Calculated properties

According to r²SCAN, intrinsic part, bands filled at 300 K, PtScTe in #129 has an intrinsic spin Hall conductivity calculated with r²SCAN of 148 ħ/e S/cm and a r2SCAN spin Hall conductivity with spin polarization parallel to the spin current of 75 ħ/e S/cm.
According to r²SCAN, intrinsic part, bands filled at 300 K, PtAg in #187 has an intrinsic spin Hall conductivity calculated with r²SCAN of 1063 ħ/e S/cm and a r2SCAN spin Hall conductivity with spin polarization parallel to the spin current of 45 ħ/e S/cm.
At the r²SCAN, intrinsic part, bands filled at 300 K level, Mg3CdPo4 in #121 shows an intrinsic spin Hall conductivity calculated with r²SCAN of -12 ħ/e S/cm and a r2SCAN spin Hall conductivity with spin polarization parallel to the spin current of 0 ħ/e S/cm.
At the r²SCAN, intrinsic part, bands filled at 300 K level, CaSc3Ge4Te4 in P4mm shows an intrinsic spin Hall conductivity calculated with r²SCAN of -75 ħ/e S/cm and a r2SCAN spin Hall conductivity with spin polarization parallel to the spin current of 433 ħ/e S/cm.
According to r²SCAN, intrinsic part, bands filled at 300 K, ScGeTe in #129 has an intrinsic spin Hall conductivity calculated with r²SCAN of 106 ħ/e S/cm and a r2SCAN spin Hall conductivity with spin polarization parallel to the spin current of 259 ħ/e S/cm.
At the r²SCAN, intrinsic part, bands filled at 300 K level, Ta3Be2AlC in Fd-3m shows an intrinsic spin Hall conductivity calculated with r²SCAN of -1559 ħ/e S/cm and a r2SCAN spin Hall conductivity with spin polarization parallel to the spin current of 0 ħ/e S/cm.
At the r²SCAN, intrinsic part, bands filled at 300 K level, Hf2CS MAX phase in P63/mmc shows an intrinsic spin Hall conductivity calculated with r²SCAN of -597 ħ/e S/cm and a r2SCAN spin Hall conductivity with spin polarization parallel to the spin current of 39 ħ/e S/cm.
At the r²SCAN, intrinsic part, bands filled at 300 K level, Pd8Ge in #139 shows an intrinsic spin Hall conductivity calculated with r²SCAN of 625 ħ/e S/cm and a r2SCAN spin Hall conductivity with spin polarization parallel to the spin current of 89 ħ/e S/cm.